Simulation summary

formula  symmetry  system  functional  remark  result  experiment
tetragonal InGaPAs  P$\bar{4}$m2, No. 115  Se atom occupying a P lattice site (Se$_{\mathrm{P}}$) (next to 4 In), 1 in every 8 substituted  r2SCAN  -  cell length a 4.109 angstrom; c 11.67 angstrom; average nearest-neighbor distance at the 4-coordinate dopant site 2.714 angstrom; per-atom volume change ΔV/V$_{0}$ 1.833 %  -
elpasolite Cs$_{2}$NaUCl$_{6}$  -  -  PBEsol  -  cell length a 10.85 angstrom; crystallographic density D$_{x}$ 3.849 g/cm3; nearest-neighbor distance averaged over all atoms 2.931 angstrom; average distance from Cs to its 12 nearest neighbors 3.835 angstrom  a = 10.935 Å
W2N3  P63/mmc  As substituting for N (3-fold site), 1 in 24  r2SCAN+rVV10  -  cell length a 2.886 angstrom; c 15.45 angstrom; average nearest-neighbor distance at the 3-coordinate dopant site 2.248 angstrom; per-atom volume change ΔV/V$_{0}$ 0.215 %  -
orthorhombic tantalum boride (Ta$_{3}$B$_{4}$)  Immm, No. 71  Y atom occupying a Ta lattice site (Y$_{\mathrm{Ta}}$) (7-fold site), 1 in every 15 substituted  r2SCAN  -  cell length a 3.140 angstrom; lattice parameter b 3.316 angstrom; c 14.13 angstrom; average nearest-neighbor distance at the 7-coordinate dopant site 2.483 angstrom; per-atom volume change ΔV/V$_{0}$ 1.969 %  -
Pt3Ag2Cu2  C2/m  -  r2SCAN  -  cell length a 8.896 angstrom; lattice parameter b 3.933 angstrom; c 5.938 angstrom; crystallographic density D$_{x}$ 14.89 g/cm3; nearest-neighbor distance averaged over all atoms 2.641 angstrom; average distance from Ag to its 12 nearest neighbors 2.786 angstrom  -
Zr2S3  R-3  Hf substituting for Zr (site 2 of 3), 1 in 16  r2SCAN  -  cell length a 6.270 angstrom; c 18.56 angstrom; average nearest-neighbor distance at the 6-coordinate dopant site 2.557 angstrom; per-atom volume change ΔV/V$_{0}$ -0.207 %  -
orthorhombic zirconium titanium vanadium nitride (Zr$_{2}$Ti$_{4}$VN$_{7}$)  Imm2, No. 44  C atom occupying a N lattice site (C$_{\mathrm{N}}$) (site 2 of 7), 7.14% C doping  r2SCAN  -  cell length a 3.064 angstrom; lattice parameter b 4.360 angstrom; c 21.45 angstrom; average nearest-neighbor distance at the 6-coordinate dopant site 2.161 angstrom; per-atom volume change ΔV/V$_{0}$ 0.555 %  -
trigonal hafnium tantalum tin sulfide (HfTaSnS$_{6}$)  P3m1, No. 156  F atom occupying a S lattice site (F$_{\mathrm{S}}$) (site 3 of 6), 1 in every 24 substituted  r2SCAN+D3(BJ)  -  cell length a 3.544 angstrom; c 17.67 angstrom; average nearest-neighbor distance at the 3-coordinate dopant site 2.331 angstrom; per-atom volume change ΔV/V$_{0}$ -0.747 %  -
trigonal scandium indium gallium nitride (Sc$_{2}$In$_{3}$GaN$_{6}$)  P3m1, No. 156  Ge atom occupying an In lattice site (Ge$_{\mathrm{In}}$) (site 1 of 3), 1 in every 9 substituted  r2SCAN  -  cell length a 3.222 angstrom; c 15.56 angstrom; average nearest-neighbor distance at the 6-coordinate dopant site 2.206 angstrom; per-atom volume change ΔV/V$_{0}$ -0.638 %  -
monoclinic sodium copper arsenide (Na$_{5}$CuAs$_{2}$)  C2/m, No. 12  -  r2SCAN  -  cell length a 8.681 angstrom; lattice parameter b 5.003 angstrom; c 8.698 angstrom; crystallographic density D$_{x}$ 3.058 g/cm3; nearest-neighbor distance averaged over all atoms 2.744 angstrom; average distance from Cu to its 2 nearest neighbors 2.284 angstrom  -
tetragonal intermetallic YTiIr$_{2}$Al  I$\bar{4}$m2, No. 119  -  r2SCAN  -  cell length a 4.020 angstrom; c 11.39 angstrom; crystallographic density D$_{x}$ 9.886 g/cm3; nearest-neighbor distance averaged over all atoms 2.652 angstrom; shortest interatomic contact 2.532 angstrom  -
monoclinic niobium telluride (NbTe$_{4}$)  C2/c, No. 15  -  PBEsol  -  cell length a 9.177 angstrom; lattice parameter b 9.200 angstrom; c 6.784 angstrom  -
rhombohedral barium strontium chloride (BaSrCl$_{4}$)  R$\bar{3}$m, No. 166  -  HSE06  -  cell length a 5.083 angstrom; c 24.81 angstrom; crystallographic density D$_{x}$ 3.292 g/cm3; nearest-neighbor distance averaged over all atoms 3.059 angstrom; shortest interatomic contact 3.015 angstrom  -
cubic BaSnO3  Pm-3m  Cu substituting for Sn, 1 in 7  r2SCAN  -  cell length a 4.111 angstrom; average nearest-neighbor distance at the 6-coordinate dopant site 2.023 angstrom; per-atom volume change ΔV/V$_{0}$ -1.427 %  -
triclinic ZnAl$_{2}$SeTe$_{3}$  P1, No. 1  -  HSE06  -  cell length a 5.945 angstrom; lattice parameter b 5.959 angstrom; c 7.136 angstrom  -
cubic intermetallic V$_{3}$Co  Pm$\bar{3}$n, No. 223  As atom occupying a vanadium lattice site (As$_{\mathrm{V}}$), 1 in every 24 substituted  r2SCAN  -  cell length a 4.617 angstrom; average nearest-neighbor distance at the 14-coordinate dopant site 2.701 angstrom; per-atom volume change ΔV/V$_{0}$ 0.098 %  -
tetragonal Sc$_{2}$Rh$_{5}$B$_{2}$Si  P4/mbm, No. 127  Al atom occupying a B lattice site (Al$_{\mathrm{B}}$), 1 in every 8 substituted  r2SCAN  -  cell length a 9.140 angstrom; c 3.148 angstrom; average nearest-neighbor distance at the 6-coordinate dopant site 2.377 angstrom; per-atom volume change ΔV/V$_{0}$ 2.156 %  -
pseudolyonsite (Cu$_{3}$V$_{2}$O$_{8}$)  -  Li atom occupying a Cu lattice site (Li$_{\mathrm{Cu}}$) (site 2 of 2), 1 in every 6 substituted  r2SCAN  not the ground state  cell length a 6.209 angstrom; lattice parameter b 7.913 angstrom; c 6.404 angstrom; average nearest-neighbor distance at the 4-coordinate dopant site 2.030 angstrom; per-atom volume change ΔV/V$_{0}$ -0.943 %  -
tetragonal tin germanide (SnGe$_{15}$)  P$\bar{4}$2m, No. 111  In atom occupying a Ge lattice site (In$_{\mathrm{Ge}}$) (site 1 of 6), 6.67% In doping  r2SCAN  -  cell length a 5.753 angstrom; c 11.73 angstrom; average nearest-neighbor distance at the 4-coordinate dopant site 2.637 angstrom; per-atom volume change ΔV/V$_{0}$ 2.930 %  -
RhCu5  -  (010) film, about 7 Å thick  PBEsol  -  cell length a 5.098 angstrom; lattice parameter b 7.964 angstrom; nearest-neighbor distance averaged over all atoms 2.493 angstrom; thickness d from the bottommost to the topmost atom 5.446 angstrom  -
rhombohedral indium gallium zinc oxide (InGaZnO$_{4}$)  R3m, No. 160  Ta atom occupying a Zn lattice site (Ta$_{\mathrm{Zn}}$), 1 in every 4 substituted  r2SCAN  -  cell length a 3.353 angstrom; c 26.77 angstrom; average nearest-neighbor distance at the 4-coordinate dopant site 1.897 angstrom; per-atom volume change ΔV/V$_{0}$ 6.630 %  -
Sr3Ag2Zn2P4  P-3m1  -  PBEsol  -  cell length a 4.243 angstrom; c 15.20 angstrom  -
orthorhombic InGa$_{3}$N$_{2}$As$_{2}$  Cmm2, No. 35  O atom occupying a N lattice site (O$_{\mathrm{N}}$), 1 in every 8 substituted  r2SCAN  -  cell length a 7.492 angstrom; lattice parameter b 7.453 angstrom; c 5.123 angstrom; per-atom volume change ΔV/V$_{0}$ 1.745 %  -
trigonal intermetallic Co$_{5}$Pd  P$\bar{3}$m1, No. 164  -  r2SCAN  -  cell length a 2.551 angstrom; c 12.39 angstrom; crystallographic density D$_{x}$ 9.542 g/cm3; nearest-neighbor distance averaged over all atoms 2.479 angstrom; shortest interatomic contact 2.457 angstrom  -
hexagonal zirconium nitride (ZrN)  P$\bar{6}$2m, No. 189  -  r2SCAN  -  cell length a 5.477 angstrom; c 3.049 angstrom; crystallographic density D$_{x}$ 6.617 g/cm3; nearest-neighbor distance averaged over all atoms 2.220 angstrom; average distance from Zr to its 3 nearest neighbors 2.241 angstrom  ZrN (Fm-3m): density = 7.35 g/cm³ (theoretical full density)
BaAu2Si  I41/amd  -  r2SCAN  -  cell length a 5.333 angstrom; c 16.25 angstrom; crystallographic density D$_{x}$ 8.040 g/cm3; nearest-neighbor distance averaged over all atoms 2.724 angstrom; shortest interatomic contact 2.430 angstrom  -
trigonal scandium zinc aluminum germanide (Sc$_{3}$ZnAl$_{3}$Ge$_{2}$)  P31m, No. 157  Si atom occupying a Ge lattice site (Si$_{\mathrm{Ge}}$), 1 in every 6 substituted  r2SCAN  -  cell length a 6.790 angstrom; c 3.941 angstrom; average nearest-neighbor distance at the 9-coordinate dopant site 2.758 angstrom; per-atom volume change ΔV/V$_{0}$ -0.410 %  -
trigonal intermetallic Ba$_{2}$Ag$_{6}$In  P$\bar{3}$m1, No. 164  -  r2SCAN  -  cell length a 6.406 angstrom; c 6.320 angstrom; crystallographic density D$_{x}$ 7.664 g/cm3; nearest-neighbor distance averaged over all atoms 2.986 angstrom; shortest interatomic contact 2.847 angstrom  -
SrBi2SnO6  R3  -  r2SCAN  -  cell length a 6.002 angstrom; c 15.05 angstrom  -
Sc2ZnAl  P4/mmm  Y substituting for Sc, 6.25% Y  r2SCAN  -  cell length a 3.348 angstrom; c 6.833 angstrom; average nearest-neighbor distance at the 14-coordinate dopant site 3.160 angstrom; per-atom volume change ΔV/V$_{0}$ 1.281 %  -
intermetallic ScPd$_{2}$Sn  -  (10$\bar{1}$0) thin film, slab thickness of about 12 Å, surface indexed in the ordered cell  PBEsol  -  cell length a 4.455 angstrom; lattice parameter b 8.449 angstrom; nearest-neighbor distance averaged over all atoms 2.647 angstrom; thickness d from the bottommost to the topmost atom 10.04 angstrom  -
Ge3Si3C4  Imm2  -  r2SCAN  -  cell length a 3.268 angstrom; lattice parameter b 3.302 angstrom; c 23.82 angstrom  -